DFT results

Task: estimate the HSE result for a Ta-for-Hf substitution next to an Al-for-Hf substitution (Ta_Hf–Al_Hf) in monoclinic HfO2 in P21/c (charge -1, spin 1/2, about C1 symmetry, nucleus: O with 1 Ta at 2.03 Å and 2 Hf at 2.08 to 2.09 Å, 2.03 Å from the atom with the most spin).
Answer: ¹⁷O A-tensor eigenvalue of smallest magnitude -5.87 MHz, ¹⁷O HFC principal value Aii (second largest in magnitude) 7.50 MHz, ¹⁷O A-tensor eigenvalue of largest magnitude 7.58 MHz and core-polarisation term of the isotropic ¹⁷O HFCC 1.68 MHz

Task: estimate the HSE result for an interstitial Cu atom next to a N-for-O substitution (Cu_i–N_O) in alpha-Al2O3 (charge +2, spin 1, about C1 symmetry, nucleus: O with 4 Al at 1.86 to 1.99 Å, 4.59 Å from the atom with the most spin).
Answer: ¹⁷O A-tensor eigenvalue of smallest magnitude -2.33 MHz, ¹⁷O HFC principal value Aii (second largest in magnitude) -2.33 MHz, ¹⁷O A-tensor eigenvalue of largest magnitude -8.56 MHz and core-polarisation term of the isotropic ¹⁷O HFCC 1.56 MHz